Calculated properties

Task: estimate the DFT-PBE result for hcp Mg (P63/mmc).
Answer: average DOS within approximately ±0.4 eV of the Fermi level 0.398 states/eV per atom

Task: estimate the DFT-PBEsol result for SnSiO4 (C2221).
Answer: electron effective mass 0.54 m₀

Q: What does DFT (r2SCAN) give for YAl4N5 (C2/m)?
A: The unit-cell parameter a is 9.789 Å, the b lattice parameter is 2.961 Å and the unit-cell parameter c is 7.604 Å.

Q: What does DFT-PBEsol give for a nanosheet of GeBiSbSe4 (remark: doubtful)?
A: The E_vac − E_CBM is 5.0 eV.

Task: estimate the PW91 result for NaLiTaNbO6 (C2) (remark: doubtful: it includes the strain energy of another functional's geometry).
Answer: formation energy -2.6 eV atom⁻¹

Task: estimate the PBE+D3 result for the (001) surface plane of KNa2AuO2 (Pnnm) (7.9 Å film).
Answer: theoretical energy band gap 1.2 eV

Task: estimate the DFT-PBEsol result for the (010) surface plane of CdHg2Te3 (Imm2) (6.9 Å film) (remark: doubtful: the reference from which the result counts may be unsound).
Answer: surface energy σ 0.2 J/m^2

Task: estimate the DFT-PBEsol result for the (11-20) surface plane of GeSiCSn (P3m1) (3.7 Å film).
Answer: mean nearest-neighbour distance 1.996 Å, height difference between the highest and lowest nuclei in the film 2.920 Å and shortest interatomic contact 1.776 Å

Q: What does revPBE+D3 give for zinc-blende gallium(III) arsenide?
A: The theoretical E_g (direct) is 0.324 eV.
When it is measured, the band gap is 1.43 eV (sphalerite, at Γ).

Task: estimate the DFT-PBE result for BaSrCa2N2Cl2 (R3m).
Answer: unit-cell parameter a 3.822 Å and unit-cell parameter c 42.36 Å

Task: estimate the HSE06@PBE result for the (11-20) surface plane of Cd2SeTe (P3m1) (6.7 Å film).
Answer: E_vac − E_CBM 3.6 eV

Task: estimate the DFT (LDA) result for Zr substituting for Nb in NbRh (P4/mmm) (1 in 16).
Answer: average DOS within approximately ±0.4 eV of the Fermi level 0.870 states/eV per atom

Task: estimate the Stillinger-Weber (force field) result for Hg4STe3 (Fmm2).
Answer: atomic volume 31 Å³/atom

Task: estimate the PBE+SOC result for the (10-10) surface of wurtzite AlAs (P63mc) (10.4 Å film).
Answer: E_vac − E_CBM 3.8 eV
In the lab, AlAs (F-43m) shows an electron affinity of 3.5 eV (300 K).

Q: What does MACE-MPA-0 (machine-learned potential) give for the (001) surface of β-MoB (Cmcm) (10.7 Å film)?
A: The surface energy σ is 3.4 J/m^2.

Q: What does DFT (r2SCAN) give for P at the S position in Hg2STe (R3m) (1 in 7)?
A: The unit-cell parameter a is 4.387 Å, the unit-cell parameter c is 21.97 Å, the ⟨d_NN⟩ (dopant site, 4-fold coordination) is 2.476 Å and the relative change in mean atomic volume is -0.802 %.

Task: estimate the DFT-PBE result for the (101) surface of YOCl (P4/nmm) (6.6 Å film).
Answer: theoretical E_g (direct) 4.468 eV

Task: estimate the DFT (r2SCAN) result for the (11-20) surface plane of MgCdSSe (P3m1) (4.2 Å film).
Answer: ionization potential (IP) 6.6 eV

Q: What does PBE+SOC give for HfZr3CN3 (Amm2) (remark: doubtful: it includes the strain energy of another functional's geometry)?
A: The formation energy referenced to the Cmmm phases of Hf4CN3 and Zr4CN3 is -5.195 meV/atom.

Q: What does DFT (r2SCAN) give for ZrTi2 (P-6m2)?
A: The unit-cell parameter a is 4.733 Å, the unit-cell parameter c is 2.929 Å, the density ρ is 5.463 g cm⁻³, the mean nearest-neighbour distance is 2.798 Å and the shortest interatomic contact is 2.733 Å.

Q: What does DFT-PBEsol give for the (11-20) surface of AgInTe2 (R3m) (9.2 Å film)?
A: The E_vac − E_CBM is 4.4 eV.

Q: What does DFT-PBE give for Ir substituting for Co in B2 CoAl (Pm-3m) (1 in 16) (remark: doubtful)?
A: The average DOS within approximately ±0.4 eV of the Fermi level is 0.443 states/eV per atom.

Q: What does DFT-PBEsol give for Al at the Ge position in GeSi7 (R3) (1 in 4)?
A: The substitutional energy is 0.3 eV.

Task: estimate the optB88-vdW result for a substitutional S dopant in elemental selenium (Pm-3m) (1 in 64).
Answer: average DOS within approximately ±0.4 eV of the Fermi level 0.515 states/eV per atom